{"formula": "Cu2HPS4", "sg": "P1", "xc": "PBEsol", "lattice parameter a [Å]": 4.975, "b lattice parameter [Å]": 5.077, "c lattice constant [Å]": 6.202, "theoretical density [g cm⁻³]": 3.685, "mean NN distance [Å]": 1.936, "mean separation ⟨d⟩ between copper and its 4 closest neighbors [Å]": 2.266}
{"formula": "orthorhombic In5N2PAs2", "sg": "Imm2", "case": "neutral vacancy on the In sublattice (VIn) (next to 3 N), 30-atom simulation cell, with respect to the elemental phases", "xc": "HSE06", "remark": "doubtful: it includes the strain energy of another functional's geometry", "energy of formation [eV]": 4.90}
{"formula": "trigonal MoTi5C4Si2", "sg": "P3m1", "case": "Ge incorporated on the Si sublattice (GeSi) (next to 3 Mo and 3 Ti), substituted fraction x = 1/8", "xc": "r2SCAN", "lattice parameter a [Å]": 3.072, "c lattice constant [Å]": 17.56, "average of the 6 shortest interatomic distances from the doping site [Å]": 2.664, "ΔV/V (per-atom volumes) [%]": 0.319}
{"formula": "monoclinic ordered Y2ZrAs2.5P0.5", "sg": "Cm", "xc": "LDA", "density of states within about 0.4 eV of the Fermi energy [states/eV per atom]": 0.310}
{"formula": "orthorhombic Zr2Ni3 intermetallic", "sg": "Cmce", "xc": "PBEsol", "heat of formation [eV/atom]": -0.41}
{"formula": "Ga6Sn", "sg": "P4/nbm", "case": "(101) surface, 9.4 Å film", "xc": "PBEsol", "mean NN distance [Å]": 2.686, "geometric slab thickness excluding atomic radii [Å]": 8.367, "shortest interatomic contact [Å]": 2.598}
{"formula": "monoclinic Tl3Cs2IBr4", "sg": "Cm", "xc": "r2SCAN", "m_e* [m_e]": 0.88}
{"formula": "tetragonal CaMg4Au2 intermetallic", "sg": "P42/mnm", "case": "(001) surface plane, t_film = 11.1 Å", "xc": "r2SCAN", "surface energy per unit area [J m⁻²]": 0.93}